Calculated properties

WC run on TaNb3B2C2 (space group Cm) (remark: doubtful: it includes the strain energy of another functional's geometry) finished: energy relative to the composition-weighted average of TaNb3B4 and TaNb3C4 in their Cm forms = 350.4 meV per atom
GGA-PBEsol run on TaNb3BC3 (space group Cm, no. 8) (remark: doubtful: the cell and its end members may not have kept one structure) finished: energy relative to the composition-weighted average of TaNb3B4 and TaNb3C4 in their Cm forms = 456.6 meV per atom
N12 run on TaNb3B3C (space group Cm, no. 8) (remark: doubtful: the cell and its end members may not have kept one structure) finished: energy relative to the composition-weighted average of TaNb3B4 and TaNb3C4 in their Cm forms = 170.1 meV per atom